HSE06 (relaxed in HSE06) gives Cl on O's site in amorphous InGaZnO4 (at an O site originally bonded to Ga at 1.92 Å, Zn at 1.94 Å, Zn at 1.99 Å, Zn at 2.06 Å) (remark: a learned potential made the glass; not checked against measurements; one site in one model) a Fermi level, counted upwards from the conduction band minimum, at which the ion takes two electrons and parts into a neutral O vacancy and a distant ion (charge +1) of 0.97 eV.
HISS gives chlorine incorporated in place of oxygen in an amorphous oxide of In, Ga and Zn in the atomic ratio 10:1:1 (O site originally coordinated by Ga (1.84 Å) and two In (2.04 and 2.14 Å)) (remark: a learned potential made the glass; not checked against measurements; one site in one model; includes a lasting rearrangement of the glass) a Fermi level, counted upwards from the conduction band minimum, at which the ion takes two electrons and parts into a neutral O vacancy and a distant ion (charge +1) of -0.07 eV.
r²SCAN gives fluorine incorporated in place of oxygen in an amorphous oxide of In, Ga and Zn in the atomic ratio 1:2:1 (where the host O had bonds of 1.99, 2.16, 2.18 and 2.23 Å to Zn, In, Ga and In, respectively) (remark: a learned potential made the glass; not checked against measurements; one site in one model) a Fermi level, counted upwards from the conduction band minimum, at which the ion takes two electrons and parts into a neutral O vacancy and a distant ion (charge +1) of 0.49 eV.
r²SCAN gives fluorine incorporated in place of oxygen in an amorphous oxide of In, Ga and Zn in the atomic ratio 5:1:6 (site: O, original bonds: O–In 2.14 Å, O–In 2.20 Å, O–In 2.21 Å) (remark: a learned potential made the glass; not checked against measurements; one site in one model) a Fermi level, counted upwards from the conduction band minimum, at which the ion takes two electrons and parts into a neutral O vacancy and a distant ion (charge +1) of 0.81 eV.
r²SCAN gives chlorine incorporated in place of oxygen in an amorphous oxide of In, Ga and Zn in the atomic ratio 4:2:3 (avg. over sites) (remark: a learned potential made the glass; not checked against measurements; some of the neutral vacancies are shallow in r2SCAN, and may ionise in a larger cell) a Fermi level, counted upwards from the conduction band minimum, at which the ion takes two electrons and parts into a neutral O vacancy and a distant ion (charge +1) of 0.72 eV.
HISS predicts that the Cl dopant at the O site of amorphous In-Ga-O with cation ratio In:Ga = 1:2 (avg. over sites) (remark: a learned potential made the glass; not checked against measurements) has a Fermi level, counted upwards from the conduction band minimum, at which the ion takes two electrons and parts into a neutral O vacancy and a distant ion (charge +1) of 0.19 eV.
DD-PBE0 predicts that F on O's site in amorphous In-Zn oxide (In:Zn = 1:3) (at an O site originally bonded to Zn at 1.96 Å, Zn at 1.96 Å, Zn at 2.00 Å, Zn at 2.05 Å) (remark: a learned potential made the glass; not checked against measurements; one site in one model) has a Fermi level, counted upwards from the conduction band minimum, at which the ion takes two electrons and parts into a neutral O vacancy and a distant ion (charge +1) of 0.71 eV.
HSE06 (relaxed in HSE06) gives F on O's site in amorphous In-Ga-Zn oxide (In:Ga:Zn = 1:1:2) (at an O site originally bonded to Zn at 1.97 Å, Zn at 2.07 Å, In at 2.13 Å, In at 2.29 Å) (remark: a learned potential made the glass; not checked against measurements; one site in one model) a Fermi level, counted upwards from the conduction band minimum, at which the ion takes two electrons and parts into a neutral O vacancy and a distant ion (charge +1) of 0.52 eV.